NaMn(SCN)3·3H2O (P-3) by r2SCAN+rVV10 => average phonon frequency of the Na atoms 191 cm^-1, average phonon frequency of the Mn atoms 158 cm^-1, average phonon frequency of the C atoms 750 cm^-1, average phonon frequency of the O atoms 353 cm^-1, average phonon frequency of the N atoms 545 cm^-1, average phonon frequency of the H atoms 1633 cm^-1
Co3B7O13I (R3c) by r2SCAN+U => average phonon frequency of the Co atoms 182 cm^-1, average phonon frequency of the B atoms 860 cm^-1, average phonon frequency of the O atoms 607 cm^-1, average phonon frequency of the I atoms 94 cm^-1